Calculated properties

bare molybdenum (110) substrate, band of the rock of CH3 bonded to Al (the lower in wavenumber of 2 such; one mode per cell) at the reacting site after the step AlMe3 → AlMe2* + Me*, 1.1 nm² supercell | PBEsol (remark: not checked against measurements; the product may have lower forms) | integrated IR absorption intensity per cell, polarised along the surface normal: 0.3 km/mol